At the r2SCAN meta-GGA level, Bi<sub>2</sub>MgO<sub>4</sub> (C2/m, no. 12) shows an electronic dielectric permittivity ε<sub>el</sub> (r2SCAN meta-GGA) of 4.96.
According to r2SCAN meta-GGA, PuIn<sub>5</sub> (Cmmm, no. 65) has a mean formation energy of a set of vacancies of 0.35 eV.